DFT results

HSE predicts that RaCa2Y6O12 [P-6] has a theoretical E_gap of 4.67 eV. r2SCAN+rVV10 predicts that Ba8Bi5At [I-4] has an E_form of -1.31 eV atom⁻¹. r2SCAN+rVV10 predicts that tetragonal BaSrRu₂Si₂ [P4mm] has an imaginary dielectric function ε_2 (interband only) at 0.5 eV of 37, an imaginary dielectric function ε_2 (interband only) at 0.75 eV of 31, an imaginary dielectric function ε_2 (interband only) at 1 eV of 20, an imaginary dielectric function ε_2 (interband only) at 1.25 eV of 13, an imaginary dielectric function ε_2 (interband only) at 1.5 eV of 9.1 and an imaginary dielectric function ε_2 (interband only) at 2 eV of 8.7. r²SCAN gives monoclinic PdAu₆In₂ [C2/m] a volume per atom of 17.9 Å3/atom. r2SCAN+rVV10 predicts that trigonal K₃I₂Br [P3̄m1] has an average Bader charge of K of 0.83 e, an average Bader charge of I of -0.82 e and an average Bader charge of Br of -0.85 e. r2SCAN+U shifted to the HSE06 gap predicts that rhombohedral Na₃MnGa₃O₈ [R3̄m] has a direct absorption edge (α = 1 μm⁻¹) of 4.35 eV, a theoretical offset of the absorption onset above the band gap of 0.21 eV, a direct absorption edge (α = 10 μm⁻¹) of 4.49 eV, an optical absorption coefficient for vertical transitions at a wavelength of 589 nm of 0.00 per μm and an ideal PCE at 0.5 μm absorber thickness (direct transitions only) of 0.0 %. r2SCAN shifted to the HSE06 gap+SOC gives Fr3IBr2 [P-3m1] a direct absorption edge (α = 1 μm⁻¹) of 4.40 eV, a theoretical offset of the absorption onset above the band gap of 0.15 eV, a direct absorption edge (α = 10 μm⁻¹) of 5.41 eV, an optical absorption coefficient for vertical transitions at a wavelength of 589 nm of 0.00 per μm and an ideal PCE at 0.5 μm absorber thickness (direct transitions only) of 0.0 %. r2SCAN+rVV10 predicts that triclinic C₁₀H₂₄Mn₂O₁₄ [P1̄] has a bulk modulus divided by modulus of rigidity of 2.20, a longitudinal wave velocity of 4.73 km/s, a S-wave velocity V_S of 2.52 km/s, an average speed of sound of 2.81 km/s, a Debye temperature T_D of 409 K and a minimum lattice contribution to the thermal conductivity of 1.3 W/(m K). r2SCAN+rVV10 gives rhombohedral TlAc₂US₆ [R3] a spacing between the uppermost valence band and the next one of like spin of 0.16 eV. r2SCAN+rVV10 predicts that monoclinic Mn₃Rh₂Te₈ [C2/m] has a volume magnetization μ_0M of 0.39 T and a spin polarisation at the Fermi level of 72 %. r2SCAN+rVV10 predicts that C8H10N8O2 [P21/c] has a m_h* (∥ a) of 2.3 m0, a m_h* along b of 5.8 m0 and a c-axis hole effective mass of 6.3 m0. r²SCAN gives Ir2FeAl [P4/mmm] a mean Bader atomic volume of iridium of 20.2 Å^3, a mean Bader atomic volume of iron of 9.1 Å^3 and a mean Bader atomic volume of aluminum of 4.3 Å^3. r2SCAN+rVV10 shifted to the HSE06 gap gives C12H14O2 [P-1] a refractive index n (λ → ∞) of 1.68, a high-frequency dielectric constant of 2.81, a refractive index at a wavelength of 589 nm of 1.70, a Δn(λ → ∞) of 0.146, an optical birefringence at 589 nm of 0.161 and a constringence of 51. r2SCAN+U gives orthorhombic Li₂Cr₂SnO₆ [Cmce] an electron occupation of the 3d subshell per chromium atom of 4.1, a centre of gravity of the occupied Cr 3d states with respect to the top of the valence band of -2.02 eV, an electron occupation of the 5s subshell per tin atom of 0.7, a centre of gravity of the occupied Sn 5s states with respect to the top of the valence band of -6.68 eV, an electron occupation of the 5p subshell per tin atom of 0.9 and a centre of gravity of the occupied Sn 5p states with respect to the top of the valence band of -4.68 eV. r²SCAN predicts that tetragonal Ca₂IrN₂ [I4/mmm] has a bulk elastic modulus of 92 GPa. r²SCAN gives Sr2Ag3 [Immm] a principal EFG component V_zz at the Sr site of 2.33 ×10²¹ V/m², a strontium electric field gradient (EFG) asymmetry parameter of 0.83, an absolute value of the nuclear quadrupole coupling constant of strontium of 17.2 MHz and a position of the highest-frequency peak in the strontium NQR spectrum of 2.70 MHz.